First-principles data

| formula | symmetry | case | functional | theoretical energy band gap [eV] |
|---|---|---|---|---|
| Sr$_{4}$MgZnAs$_{4}$ | Cm | - | hybrid DFT (HSE06) | 1.46 |
| WPd$_{3}$ | Fmmm | - | DFT (LDA) | 0.00 |
| Ti$_{2}$IrRh(001) surface | Cmcm | 6.4 Å thick | hybrid DFT (HSE06) | 0.00 |
| TiNi$_{4}$(110) surface | I4/m | 4.0 Å thick | r2SCAN+rVV10 | 0.00 |
| BaAgSb | I41md | (100) surface, 4.7 Å film | hybrid DFT (HSE06) | 1.12 |
| PdSn$_{4}$(100) surface | P4/nbm | 12.9 Å thick | hybrid DFT (HSE06) | 0.00 |
| Pd2Al | Pnma | - | HISS+SOC | 0.00 |
| TiNiGe | - | film with its surfaces parallel to the (110) planes, film thickness ~8 Å, plane indexed on the ordered lattice, Sn replacing the outermost Ge atoms | DFT-PBEsol | 0.00 |
| MgAgCl$_{3}$(11-20) surface | R-3 | 6.5 Å thick | HISS | 5.34 |
| LaLu$_{5}$N$_{6}$ | C2/m | - | hybrid DFT (HSE06) | 0.93 |
| HfTi$_{2}$SiC$_{4}$(11-20) surface | P3m1 | 6.7 Å thick | HISS | 1.82 |
| La$_{2}$ScGe$_{2}$(100) surface | P4/mbm | 11.2 Å thick | BEEF-vdW | 0.00 |
| Zr$_{4}$CoPd(101) surface | P4/mcc | 8.2 Å thick | HSE12 | 0.00 |
| LaNiAgSi$_{2}$(100) surface | P4/nmm | 6.3 Å thick | DFT-PBEsol | 0.00 |
| Ca$_{3}$PClI$_{2}$ | P4/mmm | - | WC | 1.25 |
| LaPtGe3 | I4mm | (100) surface, 4.5 Å film | HISS | 0.00 |